With r²SCAN with HSE06 band edges, we obtain for Sn on Bi's site in Bi4Ti3O12 (Pc) (site 2a at 0.45 0.25 0.74) a zero-phonon line energy E_ZPL for capture of a hole by the defect with charge -1 of 2.00 eV, an E_rel (h⁺ capture at q = -1) of 1.04 eV, a ⟨ħω⟩ (h⁺ capture, initial q = -1) of 46 meV, a lower bound on the Huang–Rhys factor S for hole capture in charge state -1 of 22.6, a classical activation barrier to radiationless hole capture at a centre of charge -1 of 0.22 eV and a PL band maximum ħω_max for radiative capture of a VBM hole in charge state -1 of 0.96 eV.